RPBE ΔSCF on r²SCAN+rVV10 geometries gives a surface Ni atom (bonded to 5 Al and 4 Ni, and to Cl of the adsorbate; 0.2 Å below the adsorbate-free surface's top heavy atom; one of 2 alike) beside reacted ClF3 (split into Cl (on Al and Ni) and 3 × F (on Al)) on bare NiAl(110) (coverage 1.08 per nm²) (remark: its lab check passed, but had no case like this; other products may be lower) a core-level Ni 2p3/2 binding energy (from the Fermi level, calibrated to one measured line) of 852.31 eV and a core-level Ni 2p3/2 binding-energy shift (relative to the substrate's own line) of -0.57 eV.
r²SCAN ΔSCF on r²SCAN+rVV10 geometries gives a surface Ni atom (bonded to 5 Si, and to Hf of the adsorbate; 0.2 Å below the adsorbate-free surface's top heavy atom) beside intact adsorbed HfCl4 on bare NiSi(010), in the setting Pnma, whose b is the shortest axis (coverage 0.89 per nm²) (remark: its lab check passed, but had no case like this; the thin slab distorts; the surface is metastable, as it has a lower form; its calibration, in a metal, may not carry over) a core-level Ni 2p3/2 binding energy (from the Fermi level, calibrated to one measured line) of 853.87 eV.